CH₃CHCHCH₂ adsorbed on the Ru (0001) facet was studied in optB88-vdW//rev-vdW-DF2 (remark: the same calculation in rev-vdW-DF2 missed its lab check), where its formation energy with CH₄(g) and H₂(g) as reference states equals 2.17 eV.
Within RPBE//rev-vdW-DF2, atomic H adsorbed on Mo(110) precovered with 1.1 PhEt per nm² (1.75 nm² cell, PhEt: ethylbenzene) (remark: the same calculation in rev-vdW-DF2 missed its lab check on clean surfaces) is found to have a formation energy relative to H₂(g) of -0.59 eV.
Within optB88-vdW//rev-vdW-DF2, RhCl(ads) on CO-precovered Rh(111) with a CO areal density of 6.0 × 10^14 cm⁻² (in-plane cell area 1.01 nm²) (remark: the same calculation in rev-vdW-DF2 missed its lab check on clean surfaces) is found to have a formation energy relative to Rh(s), HCl(g) and H₂(g) of -0.02 eV and a change in adsorption energy relative to the clean surface (positive = weaker binding) of -0.14 eV.
Within r2SCAN meta-GGA, F_O in a-InGaZnO₄ (O site with Zn–O = 1.96 Å and In–O = 2.03, 2.08 Å before defect formation, E_F = E_CBM, chemical potentials from ½F₂ and ½O₂) (remark: a learned potential made the glass; not checked against measurements; one site in one model) is found to have an energy of formation for charge state +1 of -0.98 eV.